First-principles data

* InGaZnO$_4$ in the amorphous phase, O atom (bonded to 2 Ga and 1 Zn; 3.78 Å from the defect) at interstitial H (charge -1; as a hydroxyl; nearest metals Zn at 2.3 Å, In at 2.4 Å, Zn at 2.4 Å, Zn at 2.5 Å and Zn at 2.8 Å): HSE06 on r²SCAN geometries (remark: such values missed their lab check; a learned potential made the glass; it may ionize in a larger cell; metals trap two of the electrons, and in HSE06 such forms are almost never as stable as charge +1; includes a lasting rearrangement of the glass) quadrupole coupling C_Q of ¹⁷O 4.32 MHz